Calculated properties

| Formula | Case | Functional | Remark | ¹⁷O NMR quadrupolar coupling parameter C_Q [MHz] | Quadrupole asymmetry parameter η |
|---|---|---|---|---|---|
| amorphous InGaZnO4 (cooled at 3 K/ps) | O atom (neighbours Ga at 1.88 Å (which has 4 O), Ga at 1.92 Å (3 O), Zn at 1.98 Å (4 O), Zn at 2.19 Å (4 O); 2.12 Å from the defect) at an O vacancy (charge 0; the missing O was bonded to 1 In, 1 Ga and 1 Zn; nearest metals Ga at 1.5 Å, Zn at 1.8 Å, In at 1.8 Å, In at 3.4 Å and Zn at 3.4 Å) | r2SCAN meta-GGA | such values missed their lab check; a learned potential made the glass | 2.96 | 0.38 |